* Ge₂BiSbS₅ (space group Cm, #8), in the Ge₂BiSbSe₅ lattice: PET-MAD-S 1.6 (machine-learned potential) (remark: without LO-TO splitting) maximum zone-center phonon frequency (no LO-TO splitting) 324 cm⁻¹
* hexagonal-diamond Ge, +1% [1-100] uniaxial strain: optB88-vdW elastic strain energy 0.725 meV atom⁻¹, uniaxial stress σ (positive in tension) 1.034 GPa
* CdHgS₂ (space group Pmc2₁, #26): DFT-PBEsol (remark: without LO-TO splitting) maximum zone-center phonon frequency (no LO-TO splitting) 292 cm⁻¹
* ZrPtGe (space group F-43m, #216): DFT (LDA) average electron effective mass 1.10 m_e
* CuSn₂ (space group Fm-3m, #225): DFT-PBEsol D_calc 7.662 g cm⁻³, average nearest-neighbour interatomic distance 2.767 angstrom, lattice parameter a 6.390 angstrom, average distance from the Cu site to its 8 nearest neighbors 2.767 angstrom
* MgCdZn₃S₅ (space group R3m, #160), +2% [1-100] uniaxial strain: DFT-r2SCAN lowest zone-center optical phonon frequency (negative if imaginary) 35.72 cm⁻¹
* Zr₂PtSi₂ (space group P4/mbm, #127): PET-OMat-S (machine-learned potential) B_0 157 GPa
* CdZn₄Se₂Te₃ (space group R3m, #160), -2% [1-100] uniaxial strain: HISS+SOC calculated band gap 1.11 eV